r²SCAN+rVV10 predicts that the P42/nmc tetragonal modification of ZrO₂ (+2% biaxial strain relative to the polar phase's (101) plane, lowest-energy orientation for this phase) has a mean Born effective charge on Zr atoms of 5.41 e and a mean Born effective charge on O atoms of -2.70 e.